FeCo2Mn [C2/m]
functional: PBEsol
mean distance between the manganese site and the 14 closest atoms: 2.582 Å